Calculated properties

Within r2SCAN+SOC, Hf₂N₂Se [P6₃/mmc, hexagonal] (remark: The undoped crystal's own electrons and holes change the coefficient by 10 μV/K or more up to 10¹⁸ per cm³ at 900 K, and the second set's often at heavier doping and lower temperature too. Those values hang on the gap, and on giving electrons and holes the same relaxation time. r2SCAN usually makes a gap too narrow. HSE06 gives these bands a gap of 1.42 eV) is found to have a Seebeck coefficient at zero doping and T = 600 K of -125 μV/K and a Seebeck coefficient at zero doping and T = 900 K of -125 μV/K.